Calculated properties

Formula & Symmetry & Case & Functional & Remark & Fermi velocity averaged over the Fermi surface [×10⁵ m/s] \\
\hline
Ta2Se8I & I422 & r2SCAN structure & r2SCAN & without dispersion, so weakly bound layers or chains may lie too far apart & 5.36 \\
CaPtSi & P2$_{1}$/c, #14 & r2SCAN structure, axes b < a < c & LAK & - & 5.36 \\
InBi & P4/nmm, #129 & r2SCAN structure & HSE06 & without dispersion, so weakly bound layers or chains may lie too far apart & 8.49 \\
CaNi$_{4}$Sn$_{2}$ & I4/mcm, #140 & r2SCAN structure & HSE06 & - & 5.76 \\
NiPd$_{2}$Te$_{2}$ & Ibam, #72 & r2SCAN structure, axes c < a < b & HSE06 & - & 5.48 \\
CaCu5-type LaCu5 & P6/mmm & r2SCAN structure & PBEsol & - & 5.06 \\
Nb5Si3 & I4/mcm & r2SCAN structure & PBEsol & - & 4.64 \\
BaIr$_{2}$B$_{2}$ & I4/mmm, #139 & r2SCAN structure & LAK & - & 5.83 \\
LiPd & P$\bar{6}$m2, #187 & r2SCAN structure & r²SCAN + spin-orbit coupling & - & 9.46 \\
Nb$_{7}$Ru$_{6}$B$_{8}$ & P6/m, #175 & r2SCAN structure & HSE06 & - & 3.88 \\
β-V$_{2}$H & C2/m, #12 & r2SCAN structure, axes b < a < c & HSE06 & the lattice has imaginary phonons at 295 K in one or more functionals & 5.59 \\
BaRh$_{2}$Ge$_{2}$ & I4/mmm, #139 & r2SCAN structure & HSE06 & - & 7.49 \\
TiIrSi & Pnma, #62 & r2SCAN structure, axes b < a < c & PBEsol & - & 2.12 \\
Y$_{2}$CH$_{2}$ & P$\bar{3}$m1, #164 & r2SCAN structure & HSE06 & its Fermi surface is small, so slight doping could change this greatly & 3.79 \\
SrIn & Fdd2, #43 & r2SCAN structure, axes c < a < b & r2SCAN & its Fermi surface is small, so slight doping could change this greatly & 2.70 \\
Heusler ScNi$_{2}$Sn & - & r2SCAN structure & r2SCAN & - & 4.19 \\
L12 ScIr$_{3}$ & - & r2SCAN structure & PBEsol & - & 5.25 \\
CaAg$_{2}$Ge$_{2}$ & I4/mmm, #139 & r2SCAN structure & HSE06 & - & 10.4 \\
Ru$_{2}$Al$_{3}$ & I4/mmm, #139 & r2SCAN structure & r2SCAN & - & 6.70 \\
ZrPtGa & P$\bar{6}$2c, #190 & r2SCAN structure & PBEsol & - & 2.54 \\
ZrCu$_{2}$Cd & Fm$\bar{3}$m, #225 & r2SCAN structure & PBEsol & - & 5.71 \\
BaAl$_{2}$ & Fd$\bar{3}$m, #227 & r2SCAN structure & r²SCAN + spin-orbit coupling & - & 7.24 \\
Cs & Im$\bar{3}$m, #229 & r2SCAN structure & LAK & - & 6.38 \\
SrCu$_{2}$Si$_{2}$ & I4/mmm, #139 & r2SCAN structure & r²SCAN + spin-orbit coupling & - & 8.63 \\